Formula	Case	Method	Remark	Energy relative to AbbA BaCbA stacking [meV per unit cell]	Interlayer spacing between the facing atomic planes [Å]	Electrostatic potential step (vacuum above minus below) [mV]
antiparallel bilayer of Bi2Se3 on InSe with its upper layer shifted 1/6 of the cell's long diagonal from AbbA AcBaC stacking	sites lettered from the bottom, anions in capitals, strained to a common lattice, AbbA BaCbA is at 1/3	r2SCAN+rVV10	not checked against measurements	56.48	3.464	-18.4